Calculated properties

monoclinic FeNbO4 (iron niobium oxide) in C2/m / HSE / net spin magnetisation per cell: 30 μ_B / largest atomic spin magnetic moment: 4.110 μ_B
wolframite-type MgWO4 in P2/c, La substituting for W, 1 in 8 / GGA-PBEsol / net spin magnetisation per cell: 3 μ_B / largest atomic spin magnetic moment: 0.603 μ_B
monoclinic ZnCs2Po2 in C2/c, Ba incorporated on the Cs sublattice, 1 in 12 / r2SCAN+D4 (remark: doubtful: the moment doesn't fit the electron count, so bands are partly filled on this k-mesh) / net spin magnetisation per cell: 0.778 μ_B / largest atomic spin magnetic moment: 0.192 μ_B
orthorhombic Sr4TiCoO8 (strontium titanium cobalt oxide) in Cmmm, neutral vacancy on the Sr sublattice (site 2 of 2), 28-atom cell / r2SCAN+rVV10 / net spin magnetisation per cell: 4 μ_B / largest atomic spin magnetic moment: 1.284 μ_B
orthorhombic SrHfO3 (strontium hafnium oxide) in Pnma, vanadium incorporated on the Sr sublattice, 1 in 8 / LDA+U / net spin magnetisation per cell: 3 μ_B / largest atomic spin magnetic moment: 2.677 μ_B
monoclinic FePtSb6 (iron platinum antimonide) in C2/m, Ir incorporated on the Pt sublattice, 1 in 4 / MS1 (remark: doubtful: the moment doesn't fit the electron count, so bands are partly filled on this k-mesh) / net spin magnetisation per cell: 0.749 μ_B / largest atomic spin magnetic moment: 0.504 μ_B
orthorhombic Ta2O5 (tantalum oxide) in Pmmn, Rh incorporated on the Ta sublattice, 12.5% Rh / DFT-LDA / net spin magnetisation per cell: 2 μ_B / largest atomic spin magnetic moment: 0.822 μ_B
tetragonal CuAgAsO4 in I-4, neutral interstitial Li, 28-atom cell / GGA-PBEsol (remark: doubtful: the moment doesn't fit the electron count, so bands are partly filled on this k-mesh) / net spin magnetisation per cell: 2.779 μ_B / largest atomic spin magnetic moment: 0.411 μ_B
orthorhombic Pt5NiAs (platinum nickel arsenide) in Pmmm, Sb incorporated on the As sublattice, 1 in 4 / r²SCAN / net spin magnetisation per cell: 0.000 μ_B
α-MoTe2, vanadium incorporated on the Mo sublattice, 1 in 8 / r2SCAN+rVV10 (remark: doubtful: the moment doesn't fit the electron count, so bands are partly filled on this k-mesh) / net spin magnetisation per cell: 0.896 μ_B / largest atomic spin magnetic moment: 0.881 μ_B
La4LuScO9 in Cm, Cl substituting for O (site 1 of 9), 1 in 18 / TASK / net spin magnetisation per cell: 1 μ_B / largest atomic spin magnetic moment: 0.197 μ_B
cubic Cs2ThCl6 (cesium thorium chloride) in Fm-3m, Ba incorporated on the Cs sublattice, 1 in 8 / AM05 / net spin magnetisation per cell: 0.996 μ_B / largest atomic spin magnetic moment: 0.193 μ_B
stannite SnCdCu2S4, As incorporated on the Cd sublattice, 1 in 4 / HSE (remark: doubtful) / net spin magnetisation per cell: 0.250 μ_B / largest atomic spin magnetic moment: 0.045 μ_B
scheelite-type SrMoO4 in I41/a, Mg substituting for Mo, 1 in 4 / PBEsol+SOC / net spin magnetisation per cell: 4 μ_B / largest atomic spin magnetic moment: 0.688 μ_B / maximum on-site orbital magnetic moment (absolute value): 0.006 μ_B
SrBi2O4 in C2/m, K substituting for Sr, 1 in 4 / DFT-LDA / net spin magnetisation per cell: 1 μ_B / largest atomic spin magnetic moment: 0.265 μ_B
tetragonal ZnAt2 in I-42d, neutral At on the Zn site, 30-atom cell / GGA-PBEsol / net spin magnetisation per cell: 3 μ_B / largest atomic spin magnetic moment: 0.851 μ_B